First-principles data

## hydrogenated a-SiC containing 42 atom % H (Si40C44H60 supercell), reaction Si-C + HBr → Si-Br + H-C of one molecule with one Si-C bond, at one 1.92 Å bond picked as typical, with the attacked Si bonded to 4 C, and the leaving C to 2 H and 2 Si at angles of 103°, 109° and 120° to the bond
r2SCAN+rVV10 results
remark: the glass is a bond-switching model
zero-point correction to the energy of the molecule beside the bond before it reacts (relative to the free gas and the empty glass): 0.09 eV
zero-point correction to the reaction energy (from the free gas and the empty glass): 0.20 eV

## clean (111) surface of Pt, reaction SiCl4 → SiCl3* + Cl* (dissociative adsorption), 1.07 nm² cell
r2SCAN+rVV10 results
remark: not checked against measurements; its electronic state is in doubt
adsorption energy before reaction (negative if bound): -0.67 eV
reaction energy (from the separated reactants to the product): -1.69 eV
reaction energy (from the separated reactants to the product, at the best site found): -1.83 eV

## the reaction H2O* + O* → 2 OH* on Ir(211) precovered with 9.1 O per nm², 1.09 nm² cell
harmonic transition-state theory on optB88-vdW//rev-vdW-DF2 results
remark: the same calculation in rev-vdW-DF2 missed its lab check on clean surfaces' barriers; the layer rearranges into a higher form than its reference, and a lower one may exist; the layer has a lower arrangement that the search missed; the search may have missed a lower arrangement of the layer
log10 of the forward rate constant in s⁻¹ (200 °C, per site at unit coverages): 10.2
log10 of the forward rate constant in s⁻¹ (300 °C, per site at unit coverages): 10.6
log10 of the forward rate constant in s⁻¹ (400 °C, per site at unit coverages): 10.9
log10 of the backward rate constant in s⁻¹ (300 °C, per site at unit coverages): 11.6

## clean (100) surface of copper, F atom (bonded to C; one of 6 alike) of intact adsorbed hexafluoroacetylacetone (enol), coverage 0.99 per nm²
r2SCAN+rVV10 results
bond length F-C: 1.35 Å
height above the adsorbate-free surface's top heavy atom: 2.6 Å

## the reaction RuCp2* + H* → Ru(Cp)* + CpH* on Al-terminated RuAl(100) precovered with 16.1 H per nm², 1.61 nm² cell
RPBE//rev-vdW-DF2 results
remark: the layer rearranges into a higher form than its reference, and a lower one may exist; DFT didn't follow the whole path
activation barrier from the separately adsorbed reactants: 1.83 eV

## dissociative ionization of gaseous ReO2F3 into ReO2F2 + F⁺ + 2 e⁻ by electron impact
CCSD(T)//ωB97X-D3(BJ) results
remark: not checked against measurements; some of this molecule's thresholds have a large triples correction
thermochemical threshold energy at 0 K: 21.46 eV

## CHCHCHCHC* dissociating to CHCHC* + C2H2* on Si/Ti-terminated C54 TiSi2(131) in the a < b < c axis convention
harmonic transition-state theory on optB88-vdW//rev-vdW-DF2 results
remark: the same calculation in rev-vdW-DF2 missed its lab check on barriers; the barrier may be too low, as DFT didn't follow the whole path
log10 of the forward rate constant in s⁻¹ (200 °C): 1.1
log10 of the forward rate constant in s⁻¹ (300 °C): 3.2
log10 of the forward rate constant in s⁻¹ (400 °C): 4.7
log10 of the backward rate constant in s⁻¹ (300 °C, per site at unit coverages): 1.8

## the reaction CHCCHCHO* → CHCHCCH* + O* on Rh(100)
rev-vdW-DF2 results
C-O distance in the transition state (breaking bond): 2.26 Å
magnitude of the transition state's imaginary frequency (rigid slab): 248 cm-1
net Bader charge on the adsorbate in the transition state: -1.01 e
zero-point correction to the forward barrier: -0.08 eV

## wurtzite aluminum nitride, missing nitrogen atom paired with substitutional silicon on the aluminum site, charge -1, spin 1/2, about Cs symmetry, nucleus: Al with 3 N at 2.00 to 2.01 Å, with the most spin
HSE06 results
remark: the isotropic part lacks core polarization
isotropic ²⁷Al hyperfine coupling a: 48.7 MHz
axial ²⁷Al hyperfine coupling b (A∥ = a + 2b): 12.0 MHz

## silicon-doped 2H-MoTe2 (P63/mmc) at a doping level of 5.4×10²⁰ atoms/cm³ (2.08% Te-site substitution), bulk layered crystal, periodic array of neutral dopants, at the undoped r2SCAN+rVV10 lattice, no spin-orbit coupling
TASK on r2SCAN+rVV10 geometries results
remark: not checked against measurements
shift of the valence band edge on doping (aligned at the host's cores): -0.019 eV
spectral weight kept by the valence band edge: 95 %
share of the valence band edge on Si: 0.1 %
shift of the conduction band edge on doping (aligned at the host's cores): -0.006 eV
spectral weight kept by the conduction band edge: 90 %
share of the conduction band edge on Si: 0.2 %

## InAs (F-43m) with Tl on 1.56% of the In sites (2.8×10²⁰ cm⁻³), periodic array of neutral dopants, at the undoped r2SCAN+rVV10 lattice, no spin-orbit coupling
r2SCAN results
remark: the same calculation in HSE06 missed its lab check
theoretical change in the band gap on doping (between the host-like band edges): -0.026 eV

## reactant-side complex (gas-phase protolysis, MoO(OH)3Cl + H2O → MoO(OH)4 + HCl), singlet
ωB97X-D3(BJ) results
entropy at 298 K and 1 bar relative to the separated reactants: -139.1 J/(mol K)
total Hirshfeld charge on the first reactant's atoms: -0.13 e